DFT results

## F-43m InAs containing 2.8×10²⁰ cm⁻³ of S_As defects (1.56% of As sites), neutral dopants in a periodic supercell, lattice constants fixed at the undoped r2SCAN+rVV10 values, without SOC
LAK on r²SCAN geometries results
remark: the same calculation in HSE06 missed its lab check
theoretical band gap change of the undoped host at the same electron concentration in a jellium background: -0.004 eV

## gaseous SnBrI3, name: bromotriiodotin
PBE0-D3(BJ)//ωB97X-D3(BJ) results
remark: not checked against measurements; probably a little low, as the bonds to iodine come out too short
EA_vert: 1.84 eV
anion VDE: 3.14 eV

## the aqueous cleavage of the Si-N bond of SiF-NH at a corner of the cage Si4(NH)6, whose other corners bear H (a cluster model of silicon nitride) by H3PO4, 3 further explicit waters, etchant at 1 mol/L, associative path
LC-ωPBE-D3(BJ)/SMD//B3LYP-D4 results
remark: this method missed its lab check; the change with temperature is unreliable; ωB97M-V's Si-N barriers are far below those from measured etch rates
lg(k/s⁻¹) per bond from Eyring theory at 80 °C and c(etchant) = 1 mol/L: 8.7
lg(k/s⁻¹) per bond from Eyring theory at 160 °C and c(etchant) = 1 mol/L: 7.7

## hydrogen interstitial close to the amorphous HfO2/amorphous SiO2 interface, d = 0.4 Å from interface 2 into a-SiO2, bonding: 1 O (q = +1), 1 Si (q = -1)
HSE06 hybrid DFT results
remark: one site in one model; a metastable level; the H stays a proton, with its electrons on the stack's own atoms; not converged with the cell's size; its depth differs with its charge; this method missed its lab check; includes rebonding
ΔQ (0/-1): 15.0 amu^½ Å

## bare TiN(100), MoOF4 adsorbed, 1.16 nm² cell, gas at 10 Pa
transition-state theory on r²SCAN+rVV10 results
remark: not checked against measurements
common logarithm of the fraction of sites occupied by the intact molecule at equilibrium at 250 °C, disregarding reactions: 0.0

## gas-phase reaction CH3CH2OH + Si(OCH3)(OSiH3)3 → CH3OH + Si(OSiH3)3(OCH2CH3), second reactant: a molecular model of a methoxy group; surface modeled: silica
ωB97M-V//ωB97X-D3(BJ) results
remark: not checked against measurements
enthalpy barrier at 298 K with respect to the free reactants on the singlet potential energy surface: 65.5 kJ mol⁻¹

## single C-for-Sc substitution 2.6 Å under the mixed Al–Sc termination of Al3Sc(111), relaxed C position: off-site
r²SCAN+rVV10 on rescaled rev-vdW-DF2 geometries results
remark: the same calculation in rev-vdW-DF2 missed its lab check on pure metals
E_sub (C from CH4(g) − 2 H2(g), Sc to Sc(s)): 4.50 eV
segregation energy ΔE_seg referenced to a like site 4.9 Å beneath the surface (negative values favour this site): -0.43 eV

## monoclinic HfO2 [P21/c], Si on Hf's site, neutral, Si relaxed off the site
r2SCAN meta-GGA results
Si–O distance (7th nearest O among the neighbors of Si and of its original site): 2.87 Å
longitudinal spring constant between silicon and its 7th nearest oxygen atom among the neighbors of its relaxed and initial positions: -1.5 eV/Å²